First-principles data

GGA-PBEsol predicts that MgO₂Zn [C2/m, No. 12] ([010] axis strained uniaxially by +2%) has a volume of 10 Å³ per atom. GGA-PBEsol gives Co₃NiSi₄ [R3, No. 146] a volume of 11 Å³ per atom. optB88-vdW predicts that HfSe₁₀Ti₄ [P3̄m1, No. 164] ((0001) in-plane biaxial strain of +1.2%) has a volume of 23 Å³ per atom. PET-MAD-S 1.6 (machine-learned potential) predicts that Ga5AsSb4 [I-4] has a volume of 28 Å³ per atom.